| Compound | Symmetry | Functional | Transition temperature T_c calculated with μ* set to 0.10 [K] | Transition temperature T_c calculated with μ* set to 0.16 [K] |
|---|---|---|---|---|
| Hf3B4 | Immm | PBEsol with spin–orbit coupling | 0.00 | 0.00 |
| calcium palladium arsenide CaPd2As2 | I4/mmm, No. 139 | r2SCAN meta-GGA | 1.8 | 0.73 |